With r2SCAN, we obtain for Ti2TaFe3 in P4/mmm an absorption of a small sphere in water (400 to 700 nm) of 9.3 μm²/μm³ and an absorption of a small sphere in water (700 to 1350 nm) of 4.2 μm²/μm³.

Calculations on orthorhombic ScCo2Al in Pmma, orthorhombic with r2SCAN yield an absorption of a small sphere in water (400 to 700 nm) of 14 μm²/μm³ and an absorption of a small sphere in water (700 to 1350 nm) of 4.8 μm²/μm³.